DFT results

Calculations on a C atom (in C11H25HfN3; bonded to 3 H and N; 3.0 Å above the adsorbate-free surface's top heavy atom; one of 5 alike) of reacted HfCp(NMe2)3 (turned into C11H25HfN3 (with H2 from the slab, on O)) on α-quartz SiO2(0001) with 9.7 geminal silanols per nm² (coverage 0.70 per nm²) with r2SCAN on r2SCAN+rVV10 geometries (remark: other products may be lower) yield a Q$_{Bader}$ of C (ground state) of 0.34 e, a Bader atomic charge q(C) in the core-hole final state, hole charge counted of -0.80 e, an adsorbate Bader electron gain in the core-hole state (overstates charge transfer) of 0.10 and a range of initial-state C 1s core-level shifts among like atoms (max − min) of 0.38 eV.